monoclinic Ba$_{2}$Cu$_{2}$Cr$_{2}$TeS$_{5}$ (Pm, no. 6) by DFT-HSE06 (remark: doubtful: it includes the strain energy of another functional's geometry) → BaCuCrTe$_{3}$–BaCuCrS$_{3}$ mixing energy (P21/m endmembers as reference) 46.32 meV/atom
monoclinic Ba$_{2}$Cu$_{2}$Cr$_{2}$Te$_{5}$S (Pm, no. 6) by DFT-r2SCAN (remark: doubtful: the cell and its end members may not have kept one structure) → BaCuCrTe$_{3}$–BaCuCrS$_{3}$ mixing energy (P21/m endmembers as reference) 24.97 meV/atom